Calculated properties

SrS2 (strontium disulfide) (I4/mcm) (evaluated at temperature T = 300 K) was studied in r²SCAN, where its cubic-to-harmonic force ratio in percent at classical thermal displacements equals 19, its four-phonon percentage of the total scattering rate of heat-carrying phonons equals 7 and its tunnelling contribution as a percentage of thermal conductivity equals 3.

Within r2SCAN+U, Fe2MoO4 (molybdenum ferrite) (C2/m) (evaluated at temperature T = 300 K) is found to have a cubic-to-harmonic force ratio in percent at classical thermal displacements of 18, a four-phonon percentage of the total scattering rate of heat-carrying phonons of 3 and a tunnelling contribution as a percentage of thermal conductivity of 2.